{"compound": "WSeTe", "system": "two-dimensional structure, two monolayers stacked with a 180° twist, tellurium above selenium", "method": "vdW-DF", "calculated lowest direct bandgap [eV]": 0.798}
{"compound": "MoTe2", "system": "sheet", "method": "r2SCAN", "calculated lowest direct bandgap [eV]": 1.177}
{"compound": "WSTe", "system": "two-dimensional structure", "method": "HSE06", "calculated lowest direct bandgap [eV]": 2.271}
{"compound": "BiSbSe3", "system": "two-dimensional structure, two monolayers stacked with a 180° twist, selenium above bismuth", "method": "r2SCAN", "calculated lowest direct bandgap [eV]": 0.641}
{"compound": "SnS2", "system": "two-dimensional structure, bilayer, 0° twist, S atop Sn", "method": "HSEsol", "calculated lowest direct bandgap [eV]": 2.345}
{"compound": "ScBiSe2Te", "system": "two-dimensional structure, bilayer, twist angle 180°, Te above subsurface Se", "method": "r2SCAN", "remark": "doubtful: the gap is so narrow that the bands may be crossed or inverted", "calculated lowest direct bandgap [eV]": 0.361}
{"compound": "WSe2", "system": "two-dimensional structure, bilayer, 0° twist, Se atop W", "method": "PBE+D3(BJ)", "calculated lowest direct bandgap [eV]": 1.607}
{"compound": "Bi2S3", "system": "two-dimensional structure", "method": "HSE06+D3(BJ)", "calculated lowest direct bandgap [eV]": 2.048}
{"compound": "ZrS2", "system": "two-dimensional structure, two monolayers stacked with a 180° twist, sulfur above zirconium", "method": "HSE06", "calculated lowest direct bandgap [eV]": 2.530}
{"compound": "MgCl2", "system": "two-dimensional structure, 180°-twisted bilayer, Cl-on-Cl stacking", "method": "HSEsol", "calculated lowest direct bandgap [eV]": 7.223}
{"compound": "InGaS2", "system": "two-dimensional structure, bilayer, 0° twist, S atop In", "method": "PBE+D3(BJ)", "calculated lowest direct bandgap [eV]": 1.533}
{"compound": "InGaTe2", "system": "two-dimensional structure, bilayer, 0° twist, Te atop Ga", "method": "PBE+D3(BJ)", "calculated lowest direct bandgap [eV]": 0.947}
{"compound": "ZrSSe", "system": "sheet, two layers, turned 180°, S over Se", "method": "HSE06@PBE", "calculated lowest direct bandgap [eV]": 2.198}
{"compound": "BiSbSeTe2", "system": "two-dimensional structure, two monolayers stacked with a 180° twist, tellurium above antimony", "method": "PBE+D3(BJ)", "calculated lowest direct bandgap [eV]": 0.549}
{"compound": "Sb2SeTe2", "system": "two-dimensional structure, bilayer, 0° twist, Se atop Sb", "method": "HSE06", "calculated lowest direct bandgap [eV]": 0.687}
{"compound": "MoSeTe", "system": "two-dimensional structure, bilayer, 180° twist, Te above a hollow site", "method": "LDA", "calculated lowest direct bandgap [eV]": 0.792}